Simulation summary

Crystal, Symmetry, Method, Magnetization M [μB per atom]
tetragonal Be1 Ca1 F4, "I4_1/amd, no. 141", PBE0, 0.0
rhombohedral Bi1 In1 O3, "R3c, no. 161", r2SCAN+U, 0.0